First-principles data

| formula | symmetry | case | method | remark | result |
|---|---|---|---|---|---|
| α-germanium(II) selenide | Pnma | boron substituting for germanium, with the pure elements as reservoirs | rev-vdW-DF2 with HSE06 band edges | not checked against measurements | formation energy ΔEf with the Fermi level at the center of the bandgap 1.62 eV; lowest-formation-energy charge state at midgap 1 e |
| gaseous Zr(NH2)(NMe2)2 | - | name: amidobis(dimethylamido)zirconium | B2GP-PLYP-D3(BJ)//ωB97X-D3(BJ) | not checked against measurements | vertical ionisation energy (VIE) 5.32 eV; adiabatic IP 5.29 eV; EA_adiab 0.17 eV; VDE of the anion 0.31 eV |
| one Ni atom on a free-standing 1H-WS2 sheet missing one complete WS_6 trigonal prism | - | - | r2SCAN+rVV10 | this method missed its lab check; the empty opening is metastable | binding strength at the deepest site, measured from the isolated atom (positive if bound) 5.80 eV; ΔE at the most stable site vs. bulk Ni -0.95 eV; most favourable site energy, adatom on the perfect sheet taken as zero -2.80 eV |
| amorphous InGaZnO4 (cooled at 270 K/ps) | - | O atom (bonded to 1 In, 1 Ga and 1 Zn; 1.74 Å from the defect) at interstitial H (charge +1; as a hydroxyl; nearest metals Ga at 2.3 Å, Ga at 2.7 Å, Zn at 2.7 Å, In at 2.8 Å and Zn at 3.0 Å) | HSE06 on r2SCAN geometries | such values missed their lab check; a learned potential made the glass | ¹⁷O quadrupolar coupling constant C_Q -4.27 MHz |